First-principles data

Calculations on the dissociation of adsorbed Al(CH3)Cl2 into adsorbed AlCl2 and CH3 on the Al-terminated Al3Ta(110) surface with rev-vdW-DF2 (remark: the saddle has no imaginary mode on a rigid slab) yield a length of the breaking Al-C bond in the transition state of 3.55 Å, a net Bader charge of the adsorbate at the transition state of -1.26 e and a ZPE correction to Ea,fwd of -0.03 eV.

Calculations on wz-AlN:Mg,Hf with 8.33% Mg and 8.33% Hf as percentages of all cation sites (film orientation (0001), -1% biaxial strain, Al40Mg4Hf4N48 simulation cell, one quasi-random structure) with r2SCAN+rVV10 yield a mean in-plane Born effective charge of N (plane normal to c) of -2.58 e and an average cc component of the Born effective charge tensor of N of -2.76 e.

Calculations on Pb single atom + V_S(top) in free-standing 1H-TaS2 monolayer with r2SCAN+rVV10 on rev-vdW-DF2 geometries (remark: not checked against measurements; noisy, as this method makes the sheet falsely magnetic) yield a penetration barrier from above, relative to the landing site of 6.05 eV and a bottom-to-top penetration barrier (Eb) from the as-landed adsorbed state of 5.58 eV.

Calculations on the (111) ISF in gallium antimonide (GaSb) (space group F-43m, cubic) (compressed by 3% perpendicular to the plane, with the work term for that constant stress included, periodic images 48 Å apart) with r²SCAN (remark: not checked against measurements; a shift away from the gap comes only from the repetition) yield a computed bandgap narrowing of 0.091 eV, a ΔE_VBM (E_VBM minus that of the perfect crystal) of -0.006 eV and an E_CBM − E_CBM(perfect crystal) of -0.096 eV.

With r2SCAN on r2SCAN+rVV10 geometries, we obtain for a surface Ir atom (bonded to 9 Ir, and to C of the adsorbate; 1.1 Å below the adsorbate-free surface's top heavy atom) beside the adsorbed product of the step RuCp2 → C10H9Ru* + H* (RuCp2 dissociates at a C-H bond of a ring) on (2×2) phase of fcc-site O on Ir(111) at 1/4 ML coverage (areal coverage of 0.98 per square nanometer) (remark: the product may have lower forms) an Ir Bader charge (ground state) of 0.10 e and a Bader charge of Ir with the core hole (hole charge included) of -0.08 e.

Calculations on Hf_In near the a-HfO2/a-In2O3 interface (a-In2O3 side of interface 1, d = 3.0 Å) with HISS (remark: one site in one model; includes a wider rearrangement of the stack; the same calculation in HSE06 missed its lab check) yield an ε(+3/+1) − E_VBM, a-In2O3 of 1.56 eV.

With rev-vdW-DF2//r2SCAN+rVV10, we obtain for the reaction C4H12NOSi* + H2O → C4H13NOSi + OH* at a full inhibitor layer of bis(dimethylamino)dimethylsilane (bound by SiMe2(NMe2)2 + H* → SiC4H12N* + C2H7N; 2.3 per nm²) on hydroxylated monoclinic ZrO2(-111), with 4.5 bridging OH per nm² (1.33 nm² cell) (remark: r2SCAN+rVV10 missed its lab check on layers' densities and losses; a higher saddle may lie on the way) a ΔE‡ (from the adsorbed state) of 1.41 eV and an energy of the transition state with respect to the separated reactants of 0.52 eV.

With ωB97M-V//r2SCAN+rVV10 with a CCSD(T) cluster correction, we obtain for the reaction GeH4(g) + Cl* → H* + GeH3Cl(g) (exchange with a surface group; the two bonds swap partners) at a surface Si atom on Cl-covered Si(001)-2×1, strained by −1.5% in its plane (2.29 nm² cell) (remark: not checked against measurements) an E_ads of the unreacted molecule (negative = bound) of -0.16 eV, a reaction energy with both reactants and products at infinite separation of 0.23 eV and a reaction energy to the adsorbed product state, referenced to the separated reactants, before desorption of 0.21 eV.

Calculations on a surface Mo atom (bonded to 10 Mo, and to Se of the adsorbate; level with the adsorbate-free surface's top heavy atom; one of 3 alike) beside reacted H2Se (split into Se (on Mo) and 2 × H (on Mo)) on bare Mo(110) slab (areal coverage of 0.89 per square nanometer) with r2SCAN ΔSCF on r2SCAN+rVV10 geometries (remark: its lab check passed, but had no case like this; other products may be lower) yield a Mo 3d5/2 binding energy (referenced to the Fermi level, calibrated to one measured line) of 227.78 eV, a XPS chemical shift of Mo 3d5/2 from the substrate component of -0.12 eV, an initial-state contribution to the Mo 3d5/2 core-level shift relative to the substrate peak of -0.01 eV and a Mo 3d5/2 core-level shift from the substrate line (final-state part only) of -0.11 eV.

Calculations on the V_Mg defect in periclase (magnesium oxide) (charge +1, spin 3/2, about C2v symmetry, nucleus: Mg with 6 O at 2.01 to 2.23 Å, 2.23 Å from the atom with the most spin, mean of 3 alike) with PBEsol on HSE06 geometries (remark: HSE06, which gave the structure, may spread the hole too far) yield a ²⁵Mg nuclear quadrupole coupling constant of 2.48 MHz and a spin density integrated over the atom's Voronoi cell of 0.005 electrons.

With r2SCAN+rVV10, we obtain for the reaction Si-H + HF → Si-F + H2 of one molecule with one Si-H bond in a-Si:H with 10 at.% H (H12Si108 model) (at one 1.49 Å bond picked for a low transition state, with the attacked Si bonded to H at 1.49, H at 1.49, Si at 2.30 and Si at 2.30 Å, and the leaving H to Si at 1.49 Å, the 1st of 2 such, at the transition state) (remark: a learned potential made the glass; other bonds change too; the highest of 2 saddles) an imaginary frequency ωi of the unstable mode in an otherwise rigid glass of 157 1/cm, a distance between the attacked Si and the leaving H of 1.64 Å, a Si–F_mol distance at the attacked Si of 2.74 Å, a distance between the F of the molecule and the transferred H of 1.27 Å and a distance of the transferred hydrogen atom from the leaving hydrogen atom of 0.92 Å.

Calculations on a surface Ni atom (bonded to 4 Si, and to S of the adsorbate; 0.2 Å above the adsorbate-free surface's top heavy atom) beside intact adsorbed MeSH on bare NiSi(010), in the setting Pnma, whose b is the shortest axis (coverage 0.89 per nm²) with r2SCAN ΔSCF on r2SCAN+rVV10 geometries (remark: its lab check passed, but had no case like this; the thin slab distorts; the surface is metastable, as it has a lower form; its calibration, in a metal, may not carry over; at best metastable, as a reacted form is lower) yield a Ni 2p3/2 binding energy (referenced to the Fermi level, calibrated to one measured line) of 853.07 eV.